| Crystal | Symmetry | Case | Functional | Remark | ⁶⁹Ga isotropic hyperfine coupling [MHz] | ⁶⁹Ga anisotropic hyperfine parameter b (A∥ = a + 2b) [MHz] |
|---|---|---|---|---|---|---|
| wurtzite GaN | P63mc | F on N's site next to Zn on Ga's site, charge 0, spin 1/2, about C1 symmetry, nucleus: Ga with 3 N at 1.95 to 1.96 Å, with the most spin | DFT-HSE06 | this charge is never the stable one; the isotropic part lacks core polarization | 2175 | 87.5 |
| monoclinic gallium oxide | - | pair made of a native Ga interstitial and substitutional N on the O site, charge +1, spin 1/2, on the O site with 3 Ga at a mean 1.87 Å, about Cs symmetry, nucleus: Ga with 3 O at 1.85 to 1.95 Å, 1 N at 1.96 Å and 1 Ga at 2.52 Å, part of the defect and with the most spin | r2SCAN on HSE06 geometries | this charge is never the stable one; the isotropic part lacks core polarization; in a test radical the isotropic part was over 25% off the all-electron value | 1741 | 59.5 |